gallium zinc oxide (amorphous, 5 Ga per 1 Zn), O atom (bonded to 3 Ga; 1.75 Å from the defect) at an O vacancy with one H 3.9 Å away (charge +1; as H on metal; the missing O was bonded to 3 Ga; the metals nearest to the vacant site are Ga at 1.8 Å, Ga at 2.1 Å, Ga at 2.4 Å, Ga at 2.9 Å and Ga at 3.2 Å); HSE06 on r²SCAN geometries (remark: such values missed their lab check; a learned potential made the glass); ¹⁷O quadrupolar coupling constant C_Q: 5.44 MHz
cubic Rh in Fm-3m, random distribution of Ge on the Rh sublattice, 5.8 defects per 100 lattice sites; DFT (PBEsol); atomic RMSD from ideal lattice sites: 0.03 Å; maximum principal strain of any cell against the equal-volume ideal crystal, uncertainty up to 2 percentage points: 0.2 %